Crystal, Space group, Method, Remark, Energy of mixing from SrMg2N2 and BaMg2N2 in the P-3m1 structure [meV/atom]
Ba2SrMg6N6, P-31m, TPSS, doubtful: it includes the strain energy of another functional's geometry, 9.391